* gaseous PtCp2⁺, doublet, cation of: bis(cyclopentadienyl)platinum: ωB97X-D3(BJ) shortest Pt-C distance (center to ligand) 2.218 Å, longest Pt-C distance (center to ligand) 2.305 Å, Cp-Pt-Cp angle 180 degrees